DFT results

1. Ga$_{4}$SSe$_{2}$Te (P2/m): PBE+D3(BJ) cell volume per atom 25 Å³/atom
2. 1T-Se$_{2}$Sn (P$\bar{3}$m1), nanosheet, 2-layer: PBE+D3(BJ) cleaving energy 0.4 J/m²
3. Sc2BC2 (I4/mmm), Ti substituting for Sc, 1 in 10: r²SCAN N(E) within ~0.4 eV of E$_{F}$ 0.328 states/eV per atom
4. YSc6N7 (C2/m): PET-MAD-S 1.6 (machine-learned potential) Hill shear modulus 156.6 GPa, E$_{VRH}$ 366.2 GPa, Poisson's ratio from the Hill-averaged bulk and shear moduli 0.170
5. MoNbSSe$_{3}$ (P3m1), neutral Se vacancy defect (VSe) (site 1 of 3), calculated in a cell of 24 atoms: optB88-vdW N(E) within ~0.4 eV of E$_{F}$ 0.298 states/eV per atom
6. Al$_{4}$BSb$_{5}$(100) surface (Imm2), 8.4 Å thick: HSE CBM depth below vacuum 4.2 eV
7. As$_{3}$GaTi$_{2}$ (P$\bar{6}$m2), Be replacing Ga (BeGa), 1 in every 4 substituted: GGA-PBE cell parameter a 3.750 Å, cell parameter along the c axis 8.978 Å, average bond length at the dopant site (6 nearest neighbors) 2.567 Å, atomic volume change ΔΩ/Ω$_{0}$ -6.906 %
8. GeNi$_{2}$Si(100) surface (Pmn2$_{1}$), 5.0 Å thick: GGA-PBEsol electron work function 4.6 eV
9. MgCr2O4 (I41/amd), F substituting for O, 1 in 16: r²SCAN cell parameter a 5.957 Å, cell parameter along the c axis 8.287 Å, average bond length at the dopant site (4 nearest neighbors) 2.151 Å, atomic volume change ΔΩ/Ω$_{0}$ 1.670 %
10. CdTeMoO6 (P-421m): PBE+D3(BJ) directionally averaged hole effective mass (harmonic mean) 1.846 m_e
11. Al$_{2}$Cl$_{5}$F, nanosheet: r²SCAN (remark: doubtful: the cell and its end members may not have kept one structure) E$_{mix}$ (reference: AlCl$_{3}$ and AlF$_{3}$ sheets of the same type) 21.12 meV/atom
12. InGa2P3 (Imm2), (010) surface, 17.7 Å film: r²SCAN CBM depth below vacuum 4.4 eV
13. Ge$_{2}$SbScTe$_{5}$ (Cm): MACE-MPA-0 (machine-learned potential) cell volume per atom 31 Å³/atom
14. CaMgS2 (R-3m): GGA-PBE cell volume per atom 20 Å³/atom
15. AlGaO$_{3}$ (R3c): GGA-PBE effective mass of electrons 0.35 m_e
16. PbSe$_{5}$Sn$_{4}$ (I4/mmm): MACE-MPA-0 (machine-learned potential) bulk modulus 47 GPa